formula; space group; theory; E_f [eV atom⁻¹]
PbUHfS6; P-31c; r2SCAN+rVV10; -1.28
K3SiSe3; C2/m; r2SCAN+rVV10; -1.24
orthorhombic Cs4Mg2PbSn; Amm2; r2SCAN meta-GGA; -0.25
monoclinic PbLa2F8; C2/m; r2SCAN meta-GGA; -3.95